According to r2SCAN + spin-orbit coupling, C6H3OP (Pnma, #62) has a valence-band spin splitting of 0.00 meV, an α (VB spin splitting) of 0.00 eV Å, a spin-splitting energy ΔE (CB) of 0.00 meV and a spin-splitting parameter α of the conduction band of 0.00 eV Å.